{"compound": "LiNa2F4", "space_group": "Fd-3m", "method": "PBEsol", "DOS within ~0.4 eV of EF [states/eV per atom]": 1.817}
{"compound": "VCuAl", "system": "(001) film, about 8 Å thick, with Mn for the outermost Cu", "method": "rev-vdW-DF2+SOC", "net magnetic moment μ [μB per atom]": 1.31}
{"compound": "MoPd9Ag2", "space_group": "P4/mmm", "system": "Cd_Ag, substitution level 1/4", "method": "HSE06", "substitution energy [eV]": -1.28}
{"compound": "MgHfNiZn", "space_group": "F-43m", "system": "In_Mg, substitution level 1/8", "method": "r2SCAN", "substitution energy [eV]": -0.31}
{"compound": "Ca2LaN2", "space_group": "R-3m", "system": "(11-20) surface, 3.7 Å film", "method": "HSE06", "calculated energy band gap [eV]": 0.00}
{"compound": "Hf3Rh2PdGaAl2", "space_group": "Cm", "system": "Mn_Rh, substitution level 1/6", "method": "PET-OMat-S (machine-learned potential)", "substitution energy [eV]": 1.58}
{"compound": "HgZnSe2", "space_group": "P1", "system": "neutral Zn_Hg (site 1 of 2), calculated in a cell of 32 atoms", "method": "r2SCAN", "mean radial displacement of the defect's first coordination shell (positive outward) [Å]": -0.178, "largest displacement magnitude among host-lattice atoms [Å]": 0.197}
{"compound": "ScAl2GaO6", "space_group": "R3", "system": "Zn_Al (site 2 of 2), substitution level 1/8", "method": "r2SCAN", "substitution energy [eV]": 6.11}
{"compound": "VCoNi2Si5(100) slab", "space_group": "Imm2", "system": "5.7 Å thick", "method": "PBEsol", "surface energy σ [J/m2]": 1.96}
{"compound": "V6RhNi", "space_group": "Pm-3", "method": "HSE12", "calculated energy band gap [eV]": 0.00}
{"compound": "Nb7S12", "space_group": "C2/m", "system": "nanosheet, 2-layer slab", "method": "r2SCAN+D3(BJ)", "DOS within ~0.2 eV of EF [states/eV per atom]": 0.523}
{"compound": "NaLiTe(010) slab", "space_group": "Pnma", "system": "6.8 Å thick", "method": "rSCAN", "calculated Eg (direct) [eV]": 2.481}
{"compound": "Rh5PdSe8", "space_group": "I-4m2", "system": "neutral Se-on-Rh antisite (6-fold site), 28-atom cell, from the pure elements", "method": "PBEsol", "defect formation energy [eV]": 1.64}
{"compound": "Ag2CdSiSSe3", "space_group": "Cm", "system": "Sb_Cd, substitution level 1/4", "method": "TASK", "calculated E_gap (HOMO-LUMO) [eV]": 0.000}
{"compound": "LaIrGe2(001) slab", "space_group": "Cmcm", "system": "4.4 Å thick", "method": "r2SCAN", "DOS within ~0.2 eV of EF [states/eV per atom]": 0.609}
{"compound": "Sc4TiN4(100) slab", "space_group": "I4/m", "system": "3.5 Å thick", "method": "HISS", "remark": "doubtful", "calculated Eg (direct) [eV]": 0.776}